[CCSD(T)//ωB97X-D3(BJ)] the gas-phase ion-pair formation e⁻ + tBuCHO → (CH3)3CCO⁺ + H⁻ + e⁻, parent molecule: 2,2-dimethylpropanal (remark: not checked against measurements): thermochemical onset at 0 K = 9.49 eV
[B2GP-PLYP-D3(BJ)//ωB97X-D3(BJ)] BCl2⁻ + H2O⁺ ion-pair channel of gas-phase BCl2(OH2) under electron impact (remark: not checked against measurements): thermochemical onset at 0 K = 11.52 eV
[B2GP-PLYP-D3(BJ)//ωB97X-D3(BJ)] gas-phase dissociative ionization e⁻ + W(OMe) → W⁺ + OCH3 + 2 e⁻ (remark: not checked against measurements; a ground state's spin is unsure): thermochemical onset at 0 K = 11.76 eV
[PBE0-D3(BJ)//ωB97X-D3(BJ)] gas-phase electron–AsO2F collision process yielding the AsOF⁺ fragment ion, a neutral O atom and 2 free electrons (remark: not checked against measurements): thermochemical onset at 0 K = 13.78 eV